Task: estimate the hybrid DFT (HSE06) result for trigonal WMo₂S₂Se₂Te₂ [No. 156] (P3m1-type order, 8% pairs of dissimilar atoms) (remark: doubtful: it includes the strain energy of another functional's geometry).
Answer: energy relative to the P3m1 ordering with 0% unlike pairs -1.229 meV per atom

Q: What does mBEEF give for trigonal WMo₃S₄Se₂Te₂ [No. 156] (P3m1-type order, 8% pairs of dissimilar atoms) (remark: doubtful: it includes the strain energy of another functional's geometry)?
A: The energy relative to the P3m1 ordering with 0% unlike pairs is 0.517 meV per atom.

Task: estimate the LAK result for trigonal W₃S₂Se₂Te₂ [No. 156] (P3m1-type order, 8% pairs of dissimilar atoms) (remark: doubtful: it includes the strain energy of another functional's geometry).
Answer: energy relative to the P3m1 ordering with 0% unlike pairs -10.80 meV per atom